First-principles data

1. Ca4Cu2Ag5 in P2/m, No. 10: r²SCAN (remark: metallic, and in good metals electrons carry most of the heat) bulk/shear modulus ratio 2.52, longitudinal sound velocity 3.73 km/s, sound velocity vT (shear mode) 1.90 km/s, average acoustic velocity 2.13 km/s, ΘD 224 K, theoretical minimum κL 0.52 W m⁻¹ K⁻¹
2. Au7Al2Sn2 in P-1: r²SCAN (remark: metallic, and in good metals electrons carry most of the heat) bulk/shear modulus ratio 4.66, longitudinal sound velocity 2.99 km/s, sound velocity vT (shear mode) 1.22 km/s, average acoustic velocity 1.38 km/s, ΘD 153 K, theoretical minimum κL 0.42 W m⁻¹ K⁻¹